Calculated properties

compound; space group; case; functional; nearest-neighbor Cu-S distance (charge state 0) [Å]; off-centre displacement of the Cu atom at charge 0 [Å]; nearest-neighbor Cu-S distance (charge state -1) [Å]; off-centre displacement of the Cu atom at charge -1 [Å]
ordered ZnSe₀.₂₅S₀.₇₅; P4̄3m; Cu(Zn), chemically ordered alloy; DFT-HSE06; 2.31; 0.07; 2.31; 0.08